DFT-r2SCAN gives rocksalt CsH a density ρ of 3.43 g cm⁻³, an E_hull (compound itself excluded from the hull) of -63 meV per atom and a cohesive energy of the solid of 1.77 eV/atom. Measurements on it find a density of 3.4 g/cm³ (B1) and a cohesive energy of 82 kcal/mol.
DFT-PBE predicts that La2Os3Tc9Th4 [R-3m, #166] has a cell volume per atom of 19.5 A^3/atom.